Compound	Case	Method	Remark	Energy relative to 0.5 perovskite SrTiO3 + 0.5 perovskite BaZrO3 [meV per formula unit]
SrTiO3 in the perovskite structure with 4 Ba and 4 Zr substituting for Sr and Ti, respectively, per 8 f.u.	single quasirandom atomic arrangement, relaxed to σ_ij = 0	DFT (LDA)	not checked against measurements	161.6